Calculated properties

With r²SCAN-D4//PBE0-D3(BJ), we obtain for the gas-phase reaction GaH2(iBu) → GaH + isobutane (remark: not checked against measurements) a reaction enthalpy at 298 K of 58.2 kJ/mol.